Crystal, Symmetry, System, Theory, Remark, Result
InGaPSb, I212121, -, r2SCAN, -, lowest ω_opt(Γ) (< 0 if imaginary) 60.50 cm^-1
Ta4HfNb3C4, P1, -, HSE06, -, enthalpy of formation -0.73 eV per atom
Sr3SSe2, P-3m1, +1% uniaxial strain along [1-100], HSE06, without LO-TO splitting, maximum zone-center phonon frequency (no LO-TO splitting) 232 cm^-1
NbW2Sb, P42/mmc, at the lattice parameters of Ta2NbSb, r2SCAN, -, phonon contribution to the basal-plane electrical resistivity at 300 K 30.95 μΩ cm; e-ph resistivity at 300 K (I ∥ c) 32.71 μΩ cm; electron-phonon coupling constant λ 0.717; conduction-electron mean free path at 300 K 3.629 nm
ordered Mo0.5W1.5Nb, P4/mmm, -, HSE06, -, V/N 16.3 Å3/atom
HgZnGe2Bi4, I-4, -, r2SCAN, -, density 7.768 g cm⁻³; nearest-neighbor distance averaged over all atoms 2.765 Å; cell parameter a 6.475 Å; lattice parameter c 12.71 Å; average of the 4 shortest interatomic distances from the Ge site 2.768 Å
PbSiGe6, I-4, +3% biaxial strain in the (001) plane, r²SCAN+SOC, -, density of states within about 0.2 eV of the Fermi energy 0.024 states/eV per atom; strain-induced change in total energy 15.14 meV atom⁻¹; average of the two in-plane principal stresses (tension taken as positive) 3.173 GPa
GaMo6Ti, Amm2, -, PBEsol, -, bulk modulus B0 230 GPa